First-principles data

We ran RPBE//rev-vdW-DF2 on the dissociation of adsorbed CH3CH(CH3)CH(CH3)CH3 into adsorbed CH3CH(CH3)C(CH3)CH3 and H on Ru(0001) (remark: not checked against measurements) and found that its ΔE_r (each adsorbed species calculated separately) is 0.73 eV.

When the Mo(CH2CHCHCH2)2* + O* → Mo(CH2CHCHCH2)* + CH2CHCH(CH2)O* step on the (110) surface of Mo is calculated with r2SCAN+rVV10//rev-vdW-DF2 (remark: this method puts whole depositions too far uphill), the ΔE_r (each adsorbed species calculated separately) is 1.80 eV.